r²SCAN gives the Σ = 17 [11̄0](334) symmetrical tilt boundary in diamond cubic silicon (remark: may depend on the cell's size) a largest interstitial void radius, measured to the nearest nucleus of 2.75 angstrom. r2SCAN+rVV10 gives the reaction O-MoOCl3* + H2S → O-MoOCl2(SH)* + HCl (co-reactant's ligand exchange; following O-H* + MoOCl4 → O-MoOCl3* + HCl; the grafted Mo is bonded to one O of the surface) on α-cristobalite SiO₂(101) with 4.9 single Si-OH groups per nm² (cell cross-section 1.63 nm² parallel to the surface) a r(Mo-S), bond formed, in the product geometry of 2.43 angstrom. HSE06 on r2SCAN geometries gives an O atom (of a hydroxyl; neighbours Ga at 1.89 Å (which has 5 O), In at 2.09 Å (5 O); H at 1.013 Å; 1.01 Å from the defect) at an O vacancy holding two H (charge +2; as one H on metal and a hydroxyl; the missing O was bonded to 2 In and 1 Zn; nearest metals In at 2.0 Å, In at 2.3 Å, Zn at 2.7 Å, Ga at 3.4 Å and Ga at 3.6 Å) in InGaZnO₄ in the amorphous state (remark: such values missed their lab check; a learned potential made the glass; the structure isn't a minimum in HSE06; the sign means little, as η is near 1) a ¹⁷O quadrupolar coupling constant C_Q of 3.91 MHz and an asymmetry ηQ of the quadrupole coupling tensor of 0.88. transition-state theory on ωB97M-V//r2SCAN+rVV10 gives MoOF4 adsorbed on amorphous TiO₂ with 4.1 OH/nm² (cell footprint 1.46 nm²) (remark: not checked against measurements; one patch of a glass that a learned potential made) a kB T² d ln k_des/dT for molecular desorption at 250 °C of 1.32 eV, a log10 of the rate constant for non-dissociative desorption in s⁻¹ at 150 °C of 2.4, a log10 of the rate constant for non-dissociative desorption in s⁻¹ at 250 °C of 5.4, a log10 of the rate constant for non-dissociative desorption in s⁻¹ at 350 °C of 7.4 and a log10 of the rate constant for non-dissociative desorption in s⁻¹ at 450 °C of 8.9.